TiGe2F8 (C2/c) was studied in r2SCAN+U+rVV10, where its magnetization M equals 0.00 μB per atom.
Within DFT-r2SCAN, tetragonal AlTi₂O₅F (I4/m, #87) is found to have a magnetization M of 0.00 μB per atom.